According to HISS, substitutional P at a Si dangling-bond site back-bonded to three N atoms near the SiO2/Si3N4 interface (z = 2.0 Å into amorphous Si3N4, with z = 0 at interface 1) (remark: one site in one model; shallow levels aren't counted) has a stable charge state at the VBM of amorphous Si3N4 of 1 e and a stable defect charge for the Fermi level at the bottom of the conduction band of amorphous Si3N4 of 0.00 e.